HSE06 ΔSCF on r2SCAN+rVV10 geometries run on hydroxyl-terminated α-Al2O3(0001) at a bridging OH coverage of 15.3 nm⁻², C atom (in C2H5S; bonded to 2 H, C and S) of the adsorbed product of the step OH* + EtSH → SEt* + H2O, coverage 0.73 × 10¹⁴ cm⁻² (remark: its lab check passed, but had no case like this; the product may have lower forms) finished: carbon 1s ionisation energy referred to the adsorbate-free surface's vacuum level after calibration against a single measured line = 289.19 eV
ωB97M-V//PBE0-D3(BJ) run on gas-phase reaction Ir(thd)(cod) → Ir(thd) + cod, cod: 1,5-cyclooctadiene, thd: 2,2,6,6-tetramethyl-3,5-heptanedionato (remark: not checked against measurements) finished: bond strength as the dissociation enthalpy at T = 298 K = 481.1 kJ mol⁻¹, reaction free energy at 298 K and 1 bar = 416 kJ mol⁻¹, reaction free energy at 500 K and 1 bar = 371 kJ mol⁻¹, reaction free energy at 700 K and 1 bar = 326 kJ mol⁻¹
r2SCAN+rVV10 run on amorphous SiO2 with 4.1 OH per nm², etch step (*O)3SiF + CHF3(g) → (*O)2SiF2 + *OCHF2 (CHF3 breaking the Si-O back bond), at the Si that starts bonded to F at 1.58, O at 1.60, O at 1.61 and O at 1.63 Å, whose 1.63 Å bond breaks, 1.45 nm² cell (remark: one patch of a glass that a learned potential made; one site of one small amorphous model; the reference surface relaxed to a lower form; the saddle may be that of another motion; the surface is metastable, as it has a lower form) finished: Si-F distance at the transition state (a bond that the reaction forms) = 1.64 Å, O-C distance at the transition state (a bond that the reaction forms) = 2.91 Å, scissile F–C bond length in the transition structure = 2.52 Å, scissile Si–O bond length in the transition structure = 1.69 Å
DFT-r2SCAN run on RhSi (space group P2_13, no. 198), freestanding [100]-oriented nanowire, 0.46 nm in diameter,, 6 atoms/cell, cell formula Rh3Si3 (remark: partly reconstructed from the ideal cut) finished: average relaxation-induced bond strain with respect to the ideal as-cut geometry = -3.9 %, maximum transverse internuclear separation d_max in the wire = 2.3 Å
rev-vdW-DF2 run on the reaction Mo((CH3)3CN)(NH)* → Mo((CH3)3CN)* + NH* on Mo/N-terminated β-Mo2N(001) finished: Mo-N bond length in the transition state (breaking bond) = 2.77 Å, abs(ν_imag) at the TS, rigid slab = 203 1/cm, net atomic Bader charges summed over the adsorbate in the transition state = -0.98 e, ZPVE correction to the forward barrier height = -0.02 eV
r2SCAN on HSE06 geometries run on 4H-SiC, F–vacancy complex (F_C–v_Si), 4H polytype, charge -2, spin 1/2, on the hexagonal site of Si and the quasi-cubic site of C, about C1 symmetry, nucleus: F with 1 Si at 1.63 Å, part of the defect, 2.75 Å from the atom with the most spin (remark: in a test radical the isotropic part was over 25% off the all-electron value) finished: isotropic part of the fluorine-19 hyperfine coupling = 36.8 MHz, anisotropic ¹⁹F hyperfine constant b (A∥ = a + 2b) = 13.2 MHz
RPBE//rev-vdW-DF2 run on Al(CH3)2I* → Al(CH3)I* + CH3* on Mo(111) (remark: this method puts whole depositions too far uphill) finished: reaction energy at infinite separation of the adsorbed species = 0.07 eV
PBE0-D3(BJ)//ωB97X-D3(BJ) run on gas-phase dissociative attachment (e + MnBr(CO)4 → CO + MnBr(CO)3⁻) (remark: not checked against measurements; the double hybrid and the other functionals disagree) finished: thermodynamic threshold (T = 0 K) = -1.07 eV